{"compound": "monoclinic CaNiO10Si4", "space_group": "P2, no. 3", "method": "r2SCAN+U", "electron DOS effective mass [mₑ]": 16, "effective DOS Nc (T = 300 K) [cm⁻³]": 1.5e+21, "separation between the lowest conduction band and the next one of the same spin [eV]": 0.00, "separation between Ec↑ and Ec↓ [eV]": 1.48, "hole effective mass [mₑ]": 13, "m*_DOS,h [mₑ]": 7.3}
{"compound": "hexagonal As3BaMo3", "space_group": "P63/m, no. 176", "method": "DFT (r2SCAN)", "NN Mo–As separation [Å]": 2.63, "NN Ba–As separation [Å]": 3.41}
{"compound": "orthorhombic ordered Zr0.5Ti0.5O2", "space_group": "P21212, no. 18", "method": "DFT (r2SCAN)", "electric field gradient Vzz at Zr [×10²¹ V/m²]": 4.85, "ηQ(Zr)": 0.91, "absolute value of the nuclear quadrupole coupling constant of zirconium [MHz]": 20.6, "maximum zirconium nuclear quadrupole resonance (NQR) frequency [MHz]": 5.54, "electric field gradient Vzz at Ti [×10²¹ V/m²]": -4.65, "ηQ(Ti)": 0.10}
{"compound": "monoclinic C4H12GaNO", "space_group": "P21/c, no. 14", "method": "r2SCAN+rVV10", "average electron effective mass [mₑ]": 0.77}